crystal; space group; theory; remark; result
Ta2VO6; P42/mnm; r2SCANh; not the ground state; "onset of strong absorption (10 per μm) 1.658 eV; reflectance at 589 nm 28.48 %; refractive index at 589 nm 2.768; extinction coefficient at 589 nm 1.133; refractive index at 193 nm 2.433; extinction coefficient at 193 nm 1.240"
RhHfP; Pnma, orthorhombic; WC; -; calculated band gap 0.0 eV
VNbSi3C5; P3m1, trigonal; vdW-DF-C09; doubtful: it includes the strain energy of another functional's geometry; formation energy 0.0 eV per atom
Pb5SnSe3S3; P4/mmm; SOGGA; -; formation energy -0.5 eV per atom